[PBEsol on HSE06 geometries] GaN, germanium-fluorine pair (Ge_Ga–Fᵢ), spin-1/2 center with charge +1 and roughly C1 symmetry (remark: this charge is never the stable one): N↑ − N↓ summed over all F atoms = 0.08 electrons, N↑ − N↓ summed over all Ga atoms = 0.01 electrons, N↑ − N↓ summed over all Ge atoms = 0.00 electrons, N↑ − N↓ summed over all N atoms = 0.91 electrons